Calculated properties

According to r2SCAN+SOC, a (100) slab of intermetallic RuCu₅ [C2/m] (15.4 Å slab) (remark: doubtful: it includes the strain energy of another functional's geometry) has a specific surface energy of 1.81 J m-2. According to vdW-DF2, a (001) slab of intermetallic AuSn₂ [C2/c] (10.7 Å slab) (remark: doubtful) has a density of states N(E) averaged over approximately EF ± 0.2 eV of 0.512 states/eV per atom. According to BEEF-vdW, an atomically thin sheet of SSe₇Sn₃Ta [Pm] (number of layers: 1) has a density of states N(E) averaged over approximately EF ± 0.2 eV of 0.166 states/eV per atom. At the MACE-MPA-0 (machine-learned potential) level, a gallium atom occupying a palladium lattice site in PdSnSe₃ (palladium tin selenide) [C2/m] (on 1 of 6 sublattice sites) (remark: doubtful: it includes the strain energy of another functional's geometry) shows an energy of substitution of 0.07 eV. At the r2SCAN+SOC level, a (112̄0) slab of intermetallic Mg₂Pd₄AuBi [R3̄m] (6.8 Å slab) shows a density of states N(E) averaged over approximately EF ± 0.2 eV of 0.501 states/eV per atom. According to DFT (PBEsol), the (100) surface of Y2ScAu2 [P4/mbm] (11.9 Å film) has a WF of 3.36 eV. At the hybrid DFT (HSE06) level, a neutral vacant yttrium site in intermetallic LaY₂Fe₉ [R3̄m] (simulation box of 36 atoms) shows a density of states N(E) averaged over approximately EF ± 0.4 eV of 0.553 states/eV per atom, a spin polarisation in the vicinity of the Fermi level of -50.74 %, a net spin magnetic moment per cell of 62.92 μ_B and a largest atomic spin magnetic moment of 2.893 μ_B. At the PET-OMat-S (machine-learned potential) level, BaPb₄S₄Te [Imm2] (remark: doubtful: the cell and its end members may not have kept one structure) shows an energy of mixing ΔE_mix (reference states: BaPb₄Te₅ and BaPb₄S₅, both in space group Immm) of 11.23 meV per atom. At the hybrid DFT (HSE06) level, a (112̄0) slab of intermetallic Ru₂CoNi₂Al₃ [R3m] (10.2 Å slab) (remark: doubtful: the cells may be in different spin or electronic states, so their differences needn't come from the stated change) shows a net magnetic moment μ of 0.48 μB per atom. According to MACE-MPA-0 (machine-learned potential), an antimony atom occupying a selenium lattice site (site 2 of 2) in Pb₈SSe₆Te [Cmmm] (on 1 of 12 sublattice sites) has an energy of substitution of 1.69 eV. According to DFT (PBEsol), a silver atom occupying a magnesium lattice site in AsMg₂P₃Sn₂ [C2] (on 1 of 12 sublattice sites) has an energy of substitution of 1.94 eV. According to hybrid DFT (HSE06), a (101) slab of intermetallic YCu₄Al₂ [I4/mmm] (4.0 Å slab) has a computed band gap of 0.00 eV. According to SG4, an antimony atom occupying a niobium lattice site (site 2 of 2) in Nb₃SnS₆ (niobium tin sulfide) [P6₃22] (on 1 of 12 sublattice sites) has a density of states N(E) averaged over approximately EF ± 0.4 eV of 0.328 states/eV per atom. According to DFT (PBEsol), intermetallic Lu₃Ru₂Ni [P4/mmm] has a V/N of 17.5 Å³ per atom. According to DFT (PBEsol), a nitrogen atom occupying an arsenic lattice site in NiAs-type aluminum arsenide (on 1 of 24 sublattice sites) has a lattice parameter a of 3.709 Å, a cell length c of 5.933 Å, a mean distance between the dopant and its 6 nearest neighbours of 2.311 Å and a volumetric strain based on volume per atom of -1.459 %. According to DFT (r2SCAN), a neutral vacant germanium site (site 2 of 2) in BaIr₄Ge₆ (barium iridium germanide) [I4̄2m] (simulation box of 33 atoms) has a density of states N(E) averaged over approximately EF ± 0.4 eV of 0.261 states/eV per atom.